DFT results

A (100)-oriented surface of NbRuAu [Cmcm] (7.6 Å film) was studied in DFT-PBEsol, where its density of states within about 0.2 eV of the Fermi level equals 0.921 states/eV per atom.
Within DFT-r2SCAN, GaAl2C [P6_3/mmc] (remark: doubtful) is found to have a density of states within about 0.4 eV of the Fermi level of 0.208 states/eV per atom.
Within DFT-HSE06, a (110) surface slab of GdHg (about 13 Å thick, with Mn for the outermost Gd) is found to have a density of states within about 0.2 eV of the Fermi level of 0.426 states/eV per atom, a spin polarisation near the Fermi level of -10.83 % and a largest spin moment on one atom of 7.339 μB.
Within r²SCAN+rVV10, a neutral missing germanium atom in Mg2FeRh4Ge [P4/mmm] (32-atom cell, from the pure elements) is found to have a formation energy of 4.2 eV.
A (110) film of SrTiF6 (about 9 Å thick (on the ordered crystal's own axes), with H for the outermost F) was studied in DFT-r2SCAN, where its largest spin moment on one atom equals 0.059 μB.
Aluminum-site nickel in Al2SiS [I-42d] (1 in 32) was studied in DFT-PBEsol, where its net spin moment of the cell equals 0.988 μB and its largest spin moment on one atom equals 0.449 μB.
Within DFT-r2SCAN, copper-site nickel (next to 10 Cu and 2 Ir) in IrCu7 [Fm-3m] (1 in 28) is found to have a lattice constant a of 7.241 Å, a mean distance from the doped site to its 12 nearest neighbours of 2.549 Å and a change in volume per atom of -0.309 %.
Within MS2, D03 WTa3 is found to have a volume of 17 Å³ per atom.
S substituting for Se (site 1 of 2) in ScSe [P63/mmc] (1 in 16) was studied in r²SCAN+SOC, where its density of states within about 0.4 eV of the Fermi level equals 0.462 states/eV per atom.
A (010)-oriented surface of Cs2Zn2STe2 [C2/m] (11.0 Å film) was studied in DFT-r2SCAN, where its calculated band gap equals 2.4 eV.
Yttrium-site gadolinium in YTaN2 [P6_3/mmc] (1 in 8) was studied in SCAN+rVV10, where its density of states within about 0.4 eV of the Fermi level equals 0.040 states/eV per atom, its spin polarisation near the Fermi level equals 8.61 %, its net spin moment of the cell equals 7.027 μB and its largest spin moment on one atom equals 6.838 μB.
Within DFT-PBEsol, a neutral platinum-on-ytterbium antisite in YbPtSb [F-43m] (24-atom cell, from the pure elements) is found to have a formation energy of 3.2 eV.
A (110)-oriented surface of Ti4AgZn [P4/mmm] (6.2 Å film) was studied in DFT-r2SCAN, where its surface energy equals 2.1 J/m².
A (010)-oriented surface of Ca2Ir2InSn3 [Cm] (4.3 Å film) was studied in DFT-PBEsol, where its work function equals 3.6 eV.
Within DFT-r2SCAN, a (10-10)-oriented surface of ScGaAl2O6 [P-3m1] (5.4 Å film) is found to have a surface energy of 1.2 J/m².
Re substituting for Cu in stannite Cu2ZnGeSe4 [I-42m] (1 in 8) was studied in DFT-r2SCAN (remark: doubtful: the moment doesn't fit the electron count, so bands are partly filled on this k-mesh), where its calculated gap between filled and empty levels equals 0.000 eV.
Within DFT-r2SCAN, a (101)-oriented surface of Mg2Au2Ag [P4/mbm] (11.9 Å film) is found to have a density of states within about 0.2 eV of the Fermi level of 0.318 states/eV per atom.
Arsenic-site sulfur (site 3 of 4) in InAl2As2Sb [P3m1] (1 in 12) was studied in DFT-r2SCAN, where its lattice constant a equals 4.210 Å, its lattice constant c equals 20.82 Å, its mean distance from the doped site to its 4 nearest neighbours equals 2.531 Å and its change in volume per atom equals -0.134 %.
The (100) surface of LaSe2 [Immm] (8.6 Å film) was studied in TASK, where its electron affinity equals 3.4 eV.
Within PET-OMAD-S (machine-learned potential), a neutral missing indium atom (site 1 of 2) in Y12In3Al [P4/mmm] (32-atom cell, from the pure elements) is found to have a formation energy of 3.2 eV.
Within DFT-PBEsol, Al substituting for Zn in Mg2Cu3Zn [P63/mmc] (1 in 6) is found to have a substitution energy of -0.3 eV.
Within DFT-PBEsol, Ag2AsS3 [Imm2] is found to have a shear modulus (Hill average) of 14.88 GPa, a Young's modulus (Hill average) of 41.13 GPa, a Poisson's ratio (Hill average) of 0.383, a longitudinal speed of sound in a polycrystal of 3.980 km/s, a transverse speed of sound in a polycrystal of 1.736 km/s and an elastic Debye temperature of 209.3 K.
A (110)-oriented surface of MnFePtNi3 [P4mm] (5.6 Å film) was studied in DFT-PBEsol, where its surface energy equals 2.3 J/m².
Within PET-OMat-S (machine-learned potential), Ag2Al6As3PTe4 [Fmm2] is found to have a volume of 27 Å³ per atom.
The (001) surface of NiAuSn3 [P21/c] (8.4 Å film) was studied in HISS, where its work function equals 4.4 eV.
Within r²SCAN+rVV10, a neutral missing fluorine atom (next to 1 Ni) in a sheet of NiBi2F8 (33-atom cell) (remark: doubtful) is found to have an electron affinity of 4.8 eV.
cesium sodium yttrium chloride [Fm-3m] was studied in HISS, where its calculated widest gap near the Fermi level equals 7.283 eV and its calculated gap between filled and empty levels equals 7.283 eV.
Within MACE-MPA-0 (machine-learned potential), Zr8Ni2AlGa [P422] is found to have a bulk modulus of 109 GPa.
PtPdSe2S2 [C2/m] was studied in r²SCAN+D3(BJ), where its volume equals 21 Å³ per atom.
Within PET-MAD-S 1.6 (machine-learned potential), PbSnSTe [P21/m] is found to have a volume of 31 Å³ per atom.
Within DFT-PBEsol, a (100)-oriented surface of MgZnSe2 [Pmn2_1] (8.2 Å film) is found to have an electron affinity of 3.7 eV.
Tantalum-site zirconium in Ta2PdS6 [C2/m] (1 in 6) was studied in r²SCAN+SOC, where its density of states within about 0.4 eV of the Fermi level equals 0.204 states/eV per atom.